First-principles data

(111) face of bare gold, ordered monolayer of the carboxylic acid C12H24O2 (R-COOH → RCOO* + ½ H2, R = undecyl) by optB88-vdW on rev-vdW-DF2 geometries (remark: this kind of calculation missed its lab check; without the herringbone reconstruction) → grafting density σ with minimum energy per molecule (σ = 3.92, 4.58 or 5.49) 5.49 molecules/nm²
bare WC(0001), ending in W, ordered monolayer of the thiol C12H26S (R-SH → RS* + ½ H2, R = dodecyl) by rev-vdW-DF2 (remark: this kind of calculation missed its lab check) → grafting density σ with minimum energy per molecule (σ = 3.9, 4.55 or 5.47) 3.90 molecules/nm²
bare (001) face of tetragonal W2N adopting the β-Mo2N structure, ordered monolayer of the carboxylic acid C19H38O2 (R-COOH → RCOO* + ½ H2, R = octadecyl) by rev-vdW-DF2 (remark: this kind of calculation missed its lab check) → packing density with the lower energy per molecule (3.64 vs. 5.46) 5.46 molecules/nm²
unfunctionalized RuAl(110), ordered monolayer of the alcohol C12H26O (R-OH → RO* + ½ H2, R = dodecyl) by r2SCAN+rVV10 on rev-vdW-DF2 geometries (remark: this kind of calculation missed its lab check; r2SCAN+rVV10's magnetism here may be an artefact) → grafting density σ with minimum energy per molecule (σ = 3.19, 3.99 or 5.32) 3.99 molecules/nm²
unfunctionalized AlN(10-10), ordered monolayer of the carboxylic acid C12H24O2 (R-COOH → RCOO* + H*, R = undecyl, H* on a surface anion) by rev-vdW-DF2 (remark: this kind of calculation missed its lab check) → grafting density σ with minimum energy per molecule (σ = 2.59, 3.24 or 4.32) 3.24 molecules/nm²
(111) face of bare aluminum, ordered monolayer of the carboxylic acid C11H5F17O2 (R-COOH → RCOO* + ½ H2, R = 1H,1H,2H,2H-perfluorodecyl) by BEEF-vdW on rev-vdW-DF2 geometries (remark: this kind of calculation missed its lab check) → grafting density σ with minimum energy per molecule (σ = 2.42, 2.9 or 3.63) 2.90 molecules/nm²
(111) face of bare nickel, ordered monolayer of the alcohol C10H5F17O (R-OH → RO* + ½ H2, R = 1H,1H,2H,2H-perfluorodecyl) by r2SCAN+rVV10 on rev-vdW-DF2 geometries (remark: this kind of calculation missed its lab check) → grafting density σ with minimum energy per molecule (σ = 2.4, 2.75 or 3.21) 3.21 molecules/nm²
bare rutile SnO2(110), ordered monolayer of the carboxylic acid C12H24O2 (R-COOH → RCOO* + H*, R = undecyl, H* on a surface anion) by optB88-vdW on rev-vdW-DF2 geometries (remark: this kind of calculation missed its lab check; sensitive to the slab's thickness; at one density or more, not every molecule is bonded to the surface; at one density or more, protons moved, so the layer isn't quite the equation's product) → grafting density σ with minimum energy per molecule (σ = 2.33, 3.11 or 4.66) 2.33 molecules/nm²
bare RuO2(110), ordered monolayer of the thiol C12H26S (R-SH → RS* + H*, R = dodecyl, H* on a surface anion) by rev-vdW-DF2 (remark: this kind of calculation missed its lab check; r2SCAN+rVV10's magnetism here may be an artefact; at one density or more, a packing that reacted further is lower, so the layer may not last; at one density or more, without spin, though the layer may be magnetic) → grafting density σ with minimum energy per molecule (σ = 2.55, 3.4 or 5.1) 2.55 molecules/nm²
bare θ-TaN(0001), ending in Ta, ordered monolayer of the carboxylic acid C5H10O2 (R-COOH → RCOO* + ½ H2, R = butyl) by r2SCAN+rVV10 on rev-vdW-DF2 geometries (remark: this kind of calculation missed its lab check; at one density or more, a carboxylate has bent over, and binds through its carbon too) → grafting density σ with minimum energy per molecule (σ = 3.84, 4.48 or 5.38) 3.84 molecules/nm²
(110) face of bare tantalum, ordered monolayer of the phosphonic acid C12H27O3P (R-PO(OH)2 → RPO3H* + ½ H2, R = dodecyl) by rev-vdW-DF2 (remark: this kind of calculation missed its lab check) → grafting density σ with minimum energy per molecule (σ = 3.72, 4.35 or 5.21) 3.72 molecules/nm²
pristine α-Al2O3(1-102), ordered monolayer of the thiol C6H6S (R-SH → RS* + H*, R = phenyl, H* on a surface anion) by optB88-vdW on rev-vdW-DF2 geometries (remark: this kind of calculation missed its lab check) → packing density with the lower energy per molecule (2.74 vs. 4.11) 2.74 molecules/nm²
bare tetragonal SrTiO3(001), TiO2-ended, ordered monolayer of the amine C6H7N (R-NH2 → RNH2*, R = phenyl) by optB88-vdW on rev-vdW-DF2 geometries (remark: this kind of calculation missed its lab check; at one density or more, not every molecule is bonded to the surface) → grafting density σ with minimum energy per molecule (σ = 2.2, 3.3 or 4.95) 2.20 molecules/nm²
(111) face of bare palladium, ordered monolayer of the thiol C10H5F17S (R-SH → RS* + ½ H2, R = 1H,1H,2H,2H-perfluorodecyl) by rev-vdW-DF2 (remark: this kind of calculation missed its lab check; r2SCAN+rVV10's magnetism here may be an artefact) → grafting density σ with minimum energy per molecule (σ = 2.54, 3.05 or 3.81) 2.54 molecules/nm²
(111) face of bare silver, ordered monolayer of the amine C10H6F17N (R-NH2 → RNH2*, R = 1H,1H,2H,2H-perfluorodecyl) by optB88-vdW on rev-vdW-DF2 geometries (remark: this kind of calculation missed its lab check) → grafting density σ with minimum energy per molecule (σ = 2.32, 2.78 or 3.47) 2.78 molecules/nm²
clean monoclinic ZrO2(001), ordered monolayer of the thiol C8H18S (R-SH → RS* + H*, R = octyl, H* on a surface anion) by optB88-vdW on rev-vdW-DF2 geometries (remark: this kind of calculation missed its lab check; at one density or more, includes a rearrangement of the surface) → packing density with the lower energy per molecule (2.48 vs. 3.73) 3.73 molecules/nm²
(0001) face of bare titanium, ordered monolayer of the phosphonic acid C4H11O3P (R-PO(OH)2 → RPO3H* + ½ H2, R = butyl) by rev-vdW-DF2 (remark: this kind of calculation missed its lab check; r2SCAN+rVV10's magnetism here may be an artefact; at one density or more, without spin, though the layer may be magnetic; at one density or more, a packing that reacted further is lower, so the layer may not last) → grafting density σ with minimum energy per molecule (σ = 3.37, 3.85 or 4.49) 3.37 molecules/nm²